Simulation summary

r²SCAN+rVV10 run on MoTaRhO₇ [P2₁/c, #14] finished: cell volume per atom = 11.2 Å^3/atom
r²SCAN+rVV10 run on Pd₄AgNa₇Te₇Se [Cm, #8] finished: cell volume per atom = 25.5 Å^3/atom
r²SCAN run on AlMn₅Ti₄ [P4/m, #83] finished: calculated electronic band gap = 0.00 eV
r²SCAN run on Al₅YCa₄O₁₀ [P2₁/c, #14], spin-unpolarized finished: density ρ = 3.57 g/cm3, cohesive energy = 5.92 eV/atom, density of states at the Fermi level = 0.049 per eV per atom
r²SCAN run on (11-1) HgSiS₂F₆ surface [P-1, #2] (remark: perhaps lowered by a distortion) finished: specific surface energy = 0.21 J/m^2
r²SCAN run on SiSe₂ [I-42d, #122] finished: magnetization M = 0.00 μB/atom
r²SCAN run on Ti4MnIn3 [P4/mmm], (100) surface finished: specific surface energy = 1.49 J/m^2
r²SCAN run on Mn₃Zr₂Si [P6₃/mmc, #194], spin-unpolarized finished: formation energy from the elements = -0.22 eV/atom
r²SCAN run on YVO4 [Cmc21], (111) surface finished: specific surface energy = 0.80 J/m^2
r²SCAN run on Cu4ZnO3 [R-3m] finished: density ρ = 6.00 g/cm3, formation energy with respect to competing phases = 91 meV atom⁻¹, cohesive energy = 3.90 eV/atom
HSE06+D3 run on BiSbS₃ [Pnma, #62] finished: calculated smallest direct gap = 1.62 eV, density ρ = 6.09 g/cm3, formation energy with respect to competing phases = 2 meV atom⁻¹
r²SCAN+rVV10 run on Ba₄Zr₃TiB₈O₂₄ [R-3c, #167] finished: cell volume per atom = 12.7 Å^3/atom